Calculated properties

With r²SCAN+U, we obtain for Ag4CoF7 (P-1) a mean field temperature of 180 K, a Curie Weiss temperature of -186 K, a magnon bandwidth of 23 meV and a fastest magnon speed of 14 km/s. With DFT (r2SCAN), we obtain for Nb4SiC2 (Cmcm) an interband ε2 (0.5 eV) of 86, an interband ε2 (0.75 eV) of 63, an interband ε2 (1 eV) of 43, an interband ε2 (1.25 eV) of 30, an interband ε2 (1.5 eV) of 29 and an interband ε2 (2 eV) of 28. Calculations on NaAgIrF6 (P-31c) with DFT (r2SCAN) yield a volume of 14.7 Å³ per atom. Calculations on Pd5Sb2Se2 (C2/m) with DFT (r2SCAN) yield an electrons per atom (filled shells, Pd 4d) of 9.2, a band centre from the Fermi level (filled shells, Pd 4d) of -3.26 eV, an electrons per atom (filled shells, Sb 5s) of 1.7, a band centre from the Fermi level (filled shells, Sb 5s) of -9.79 eV, an electrons per atom (filled shells, Sb 5p) of 3.1 and a band centre from the Fermi level (filled shells, Sb 5p) of -4.11 eV. Calculations on Sr13Pt2 (P-1) with DFT (r2SCAN) yield an elastic constant (C45) of 0.8 GPa, an elastic constant (C46) of -1.5 GPa and an elastic constant (C56) of 0.6 GPa. Calculations on Fe6AlSi (P4/mmm) with DFT (r2SCAN) yield a unscreened plasma energy of free electrons of 5.73 eV, a least unscreened plasma energy over polarisations of 5.35 eV, a sunlight absorbed by an opaque piece of 39 %, a daylight through a 10 nm film of 25 % and a mean interband ε2 from 800 to 2500 nm of 25. With DFT (r2SCAN), we obtain for TaNbMo3 (C2/m) an absorption of a small sphere in water (400 to 700 nm) of 10 μm²/μm³ and an absorption of a small sphere in water (700 to 1350 nm) of 3.7 μm²/μm³. Calculations on NiAlON (P4/nmm) with DFT (r2SCAN) yield an electrons per atom (filled shells, Ni 3d) of 8.5, a band centre from the Fermi level (filled shells, Ni 3d) of -2.56 eV, an electrons per atom (filled shells, Al 3p) of 0.8, a band centre from the Fermi level (filled shells, Al 3p) of -7.88 eV, an electrons per atom (filled shells, O 2p) of 5.1 and a band centre from the Fermi level (filled shells, O 2p) of -7.93 eV.